{"formula": "ZrPtS4", "sg": "C2/m", "case": "+1.6% uniaxial strain along [001], other dimensions held", "xc": "rVV10", "average nearest-neighbor distance [angstrom]": 2.489, "minimum first-shell distance around Zr [angstrom]": 2.579, "maximum distance from Zr to its first-shell neighbors [angstrom]": 2.612}
{"formula": "Cd6Hg2MgZnTe10", "sg": "No. 6", "case": "(001) biaxial strain, ε_∥ = +2%, ε_⊥ = 0", "xc": "DFT-PBE", "average nearest-neighbor distance [angstrom]": 2.853, "minimum first-shell distance around Te [angstrom]": 2.707, "maximum distance from Te to its first-shell neighbors [angstrom]": 2.929}